| Compound | Space group | System | Theory | Remark | Total-energy difference E − E(ordered P-4m2) [meV per atom] |
|---|---|---|---|---|---|
| Ga2PAs | F-43m, cubic | - | rev-vdW-DF2 | doubtful: it includes the strain energy of another functional's geometry | 2.006 |
| In4PAs3 | I212121, orthorhombic | - | PW91 | doubtful: it includes the strain energy of another functional's geometry | -0.953 |
| AlInSb2 | Ima2, orthorhombic | - | DFT-HSE06 | doubtful: it includes the strain energy of another functional's geometry | 4.337 |
| PbSiGe2 | P-4m2, tetragonal | ordered variant in P222 | DFT-PBE | doubtful: it includes the strain energy of another functional's geometry | -0.057 |
| SnGe3 | I-42d, tetragonal | - | WC | doubtful: it includes the strain energy of another functional's geometry | -16.29 |
| SnSi3Ge4 | I212121, orthorhombic | - | DFT-PBE | - | -6.802 |
| Zr3HfO8 | I-42m | - | DFT-PBEsol | - | -0.143 |
| InGaSb2 | F-43m, cubic | - | PBE+SOC | doubtful: it includes the strain energy of another functional's geometry | 5.565 |
| AlGaAs2 | Ima2, orthorhombic | - | PET-OMat-S (machine-learned potential) | - | -0.297 |
| Al2SbAs | P-4m2, tetragonal | ordered variant in P222 | DFT-HSE06 | doubtful: it includes the strain energy of another functional's geometry | -0.002 |
| RbYCdN2 | P222, orthorhombic | - | DFT-PBEsol | - | 128.8 |
| HgCdTe2 | Ima2 | - | Stillinger-Weber (force field) | - | 0.008 |
| GaAlSb2 | R3m, rhombohedral | - | DFT (LDA) | - | -0.806 |
| Al2PSb | Ima2 | - | SevenNet-0 (machine-learned potential) | - | 5.791 |
| TiSi3O8 | I-42d, tetragonal | ordered variant in I212121 | r²SCAN+D3(BJ)-ATM | - | -15.59 |
| CdZnS2 | Ima2 | - | DFT-PBE | - | 7.305 |